Computed values

crystal & system & method & remark & min. C-O bond distance [Å] & longest C–O bond length [Å] & carbon–carbon bond length [Å] & vertical position with respect to the top non-H surface atom prior to adsorption [Å] \\
\hline
bixbyite-phase In2O3(111) after hydroxylation, with 3.4 OH/nm² in bridging positions & C atom (in C2F3O2; bonded to 2 O and C) of the adsorbed product of the step OH* + CF3COOH → O2CCF3* + H2O, coverage 0.56 per nm² & r2SCAN+rVV10 & the product may have lower forms & 1.24 & 1.25 & 1.55 & 1.0 \\